Computed values

Within PET-OMat-S (machine-learned potential), monoclinic As8CrReRh6 (Cm, #8) is found to have a formation energy of -0.35 eV per atom. orthorhombic Ta6TiW5 (Immm, #71) was studied in HSE06 (remark: doubtful: it includes the strain energy of another functional's geometry), where its formation energy equals -0.07 eV per atom.